crystal & space group & method & optical dielectric constant (real part, 633 nm) & dielectric loss factor ε″ at 633 nm wavelength \\
\hline
Ir₃RuZr₂Si₄ & P4̄m2 & DFT-r2SCAN & 11 & 14 \\
AlInCa & Pnma & DFT-r2SCAN & 6.0 & 29 \\
Sc₆BBi₂ & Fm3̄m & DFT-r2SCAN & 11 & 21 \\
Ti4Ru5Ga & P4/mmm & DFT-r2SCAN & 25 & 32 \\
Au₅Sb & P6̄2m & DFT-r2SCAN & -19 & 23 \\
Sn₃Pd₄Ge & Pm & DFT-r2SCAN & -4.1 & 25 \\
IrV₂C & P6₃/mmc & DFT-r2SCAN & -6.0 & 49 \\
Ru₂YGeSi & I4mm & DFT-r2SCAN & 6.0 & 16 \\
GaAu₄Mg₂ & C2/m & DFT-r2SCAN & -14 & 21 \\
Tl₂HgS & R3m & r2SCAN+rVV10 & 16 & 15 \\
MgCoNiAl & F-43m & DFT-r2SCAN & -7.7 & 18 \\
iridium monoboride & P4/nmm & DFT-r2SCAN & -5.3 & 24 \\
Cs3Tl2MgBr9 & P-3m1 & r2SCAN+rVV10 & 4.1 & 1.6 \\
Ca3Pd4P4 & Immm & DFT-r2SCAN & 0.09 & 9.9 \\
Zn₈Ca₃ & Immm & DFT-r2SCAN & -16 & 9.3 \\
BiGaAg₂ & R3̄m & DFT-r2SCAN & -14 & 16 \\
Ni₂NbTeSe & Pnma & r2SCAN+rVV10 & 5.5 & 17 \\
Ni₄Zr₂ScSi₄ & Immm & DFT-r2SCAN & 5.4 & 21 \\
BaZn2GaAl & I4mm & DFT-r2SCAN & 2.1 & 21 \\
Zn₂Mg₉Sr₃ & Immm & DFT-r2SCAN & -15 & 12 \\
SnBa₄TeBr₂ & P2/m & r2SCAN+rVV10 & 5.0 & 4.3 \\
Cu₂TlCs₂Cl₆ & C2/m & r2SCAN+U+rVV10 & 2.3 & 1.2 \\
Zn₈Fe₄Sc & I4/mmm & DFT-r2SCAN & 4.6 & 21 \\
Ca2IrGe3 & Fmmm & DFT-r2SCAN & -1.7 & 11 \\
Pt₉Y₂Ba & R3̄m & DFT-r2SCAN & -4.8 & 26 \\
Rh₂Mg₂Ca & P4/mbm & DFT-r2SCAN & -0.73 & 15 \\
AcPdPt2Ga2 & P-3m1 & DFT-r2SCAN & -4.5 & 15 \\
RhNb₃C & Cmcm & DFT-r2SCAN & -1.3 & 26 \\
Ga₂Ag₇Mg₃ & I4/mmm & DFT-r2SCAN & -9.1 & 13 \\
Rh₅La₂B₄ & Fmmm & DFT-r2SCAN & 3.3 & 21 \\
Ga₄AuIrY₂ & Amm2 & DFT-r2SCAN & 4.0 & 22 \\
Au₃Ca₂Ge & Pmm2 & DFT-r2SCAN & -0.50 & 10 \\